1. O vacancy with Mg in place of Hf beside it near the interface of amorphous HfO2 on amorphous In2O3, 0.0 angstroms inside the HfO2 (amorphous) from interface 1: TASK (remark: one site in one model; a metastable level in HSE06; involves a charge at which the stack's own anions bond to each other; the same calculation in HSE06 missed its lab check) E_t − E_v (+2/+1), a-In2O3 0.55 eV